We ran GGA-PBE on hexagonal Pt$_{2}$B(10-10) (space group P6$_{3}$/mmc, hexagonal) (10.2 Å film) and found that its mean NN distance is 2.151 Å, its geometric slab thickness excluding atomic radii is 9.433 Å and its minimum atomic pair distance r$_{min}$ is 2.090 Å.
We ran GGA-PBEsol on orthorhombic Au$_{2}$AgSn(110) (space group Cmcm, orthorhombic) (10.2 Å film) and found that its mean NN distance is 2.849 Å, its geometric slab thickness excluding atomic radii is 9.188 Å and its minimum atomic pair distance r$_{min}$ is 2.796 Å.
When trigonal CdZnTe$_{2}$(11-20) (space group P3m1, trigonal) (13.3 Å film) is calculated with r²SCAN, the mean NN distance is 2.670 Å, the geometric slab thickness excluding atomic radii is 11.91 Å and the minimum atomic pair distance r$_{min}$ is 2.578 Å.
When hexagonal HfMoN$_{2}$(11-20) (space group P-6m2, hexagonal) (7.2 Å film) is calculated with GGA-PBEsol, the mean NN distance is 2.058 Å, the geometric slab thickness excluding atomic radii is 6.098 Å and the minimum atomic pair distance r$_{min}$ is 1.994 Å.
We ran GGA-PBEsol on a (0001) surface slab of elemental ruthenium (about 8 Å thick, with Fe for the outermost Ru) and found that its mean NN distance is 2.537 Å, its vertical distance between the top and bottom atoms is 6.102 Å and its distance from a substituted site to the nearest host atom in the film is 2.537 Å.
We ran GGA-PBEsol on hexagonal barium silicide(11-20) (space group P6/mmm, hexagonal) (10.2 Å film) and found that its mean NN distance is 2.724 Å, its geometric slab thickness excluding atomic radii is 8.745 Å and its minimum atomic pair distance r$_{min}$ is 2.363 Å.
We ran PBE+D3(BJ) on a sheet of 1T-Nb2CS2 (space group P-3m1) (1 layer) and found that its mean NN distance is 2.327 Å, its vertical distance between the top and bottom atoms is 5.662 Å and its lattice parameter a is 3.244 Å.
We ran DFT-LDA on trigonal Ge$_{3}$C(11-20) (space group P3m1, trigonal) (7.1 Å film) and found that its mean NN distance is 2.062 Å, its geometric slab thickness excluding atomic radii is 6.812 Å and its minimum atomic pair distance r$_{min}$ is 1.892 Å.
We ran r2SCAN+rVV10 on a sheet of α-SnSe (space group Pnma) (1 layer) and found that its mean NN distance is 2.696 Å, its vertical distance between the top and bottom atoms is 2.913 Å, its lattice parameter a is 4.184 Å and its b is 4.467 Å.
When the (11-20) surface of BiSb (space group R3m) (4.4 Å film) is calculated with DFT-LDA, the mean NN distance is 2.945 Å, the geometric slab thickness excluding atomic radii is 2.395 Å and the minimum atomic pair distance r$_{min}$ is 2.945 Å.
When a freestanding sheet of alpha-germanium(II) sulfide (1 layer) is calculated with rev-vdW-DF2, the mean NN distance is 2.417 Å, the vertical distance between the top and bottom atoms is 2.579 Å, the lattice parameter a is 3.671 Å and the b is 4.351 Å.
We ran GGA-PBEsol on orthorhombic TiNiSi$_{2}$(100) (space group Pmmn, orthorhombic) (7.7 Å film) and found that its mean NN distance is 2.332 Å, its geometric slab thickness excluding atomic radii is 6.119 Å and its minimum atomic pair distance r$_{min}$ is 2.244 Å.
When a sheet of Bi2Sb2Te5Se (space group Cm) (2 layers) is calculated with PBE+D3(BJ), the mean NN distance is 2.994 Å, the vertical distance between the top and bottom atoms is 17.59 Å and the average spacing between adjacent layers is 10.04 Å.
We ran GGA-PBEsol on orthorhombic Nb$_{2}$V$_{2}$CN$_{3}$(100) (space group Imm2, orthorhombic) (4.3 Å film) and found that its mean NN distance is 1.996 Å, its geometric slab thickness excluding atomic radii is 2.811 Å and its minimum atomic pair distance r$_{min}$ is 1.906 Å.
When orthorhombic sodium metatantalate(001) (space group Pnma, orthorhombic) (11.1 Å film) is calculated with GGA-PBE, the mean NN distance is 2.007 Å, the geometric slab thickness excluding atomic radii is 10.39 Å and the minimum atomic pair distance r$_{min}$ is 1.815 Å.
We ran GGA-PBEsol on tetragonal YPbPS(110) (space group P4/mmm, tetragonal) (5.7 Å film) and found that its mean NN distance is 2.721 Å, its geometric slab thickness excluding atomic radii is 2.837 Å and its minimum atomic pair distance r$_{min}$ is 2.639 Å.
When tetragonal NaYAgIn(110) (space group P4mm, tetragonal) (7.7 Å film) is calculated with GGA-PBE, the mean NN distance is 3.111 Å, the geometric slab thickness excluding atomic radii is 5.723 Å and the minimum atomic pair distance r$_{min}$ is 2.966 Å.
We ran GGA-PBE on hexagonal Tl$_{3}$Cl$_{2}$I(11-20) (space group P-6m2, hexagonal) (9.2 Å film) and found that its mean NN distance is 3.074 Å, its geometric slab thickness excluding atomic radii is 7.102 Å and its minimum atomic pair distance r$_{min}$ is 2.966 Å.
When magnesium metasilicate perovskite(001) (4.8 Å film) is calculated with DFT-LDA, the mean NN distance is 1.764 Å, the geometric slab thickness excluding atomic radii is 4.037 Å and the minimum atomic pair distance r$_{min}$ is 1.648 Å.
When the (100) surface of CdHg4S5 (space group I-4m2) (8.5 Å film) is calculated with GGA-PBE, the mean NN distance is 2.512 Å, the geometric slab thickness excluding atomic radii is 6.784 Å and the minimum atomic pair distance r$_{min}$ is 2.500 Å.
When the (11-20) surface of MoRh (space group P-6m2) (5.5 Å film) is calculated with GGA-PBEsol, the mean NN distance is 2.560 Å, the geometric slab thickness excluding atomic radii is 3.935 Å and the minimum atomic pair distance r$_{min}$ is 2.519 Å.
We ran GGA-PBE on a (010) film of NbWMo (about 9 Å thick (on the ordered crystal's own axes), with Co for the outermost Mo) and found that its mean NN distance is 2.651 Å, its vertical distance between the top and bottom atoms is 6.882 Å and its distance from a substituted site to the nearest host atom in the film is 2.513 Å.
When the (11-20) surface of Pb2CGe (space group R3m) (6.1 Å film) is calculated with GGA-PBEsol (remark: doubtful: the cells may differ in a second way, such as a distortion that only some of them made, so their differences needn't come from the stated change), the mean NN distance is 2.183 Å, the geometric slab thickness excluding atomic radii is 5.425 Å and the minimum atomic pair distance r$_{min}$ is 1.309 Å.
We ran PBE+D3(BJ) on a sheet of BiSbSeTe2 (space group R3m) (1 layer) and found that its mean NN distance is 2.975 Å, its vertical distance between the top and bottom atoms is 7.365 Å and its lattice parameter a is 4.221 Å.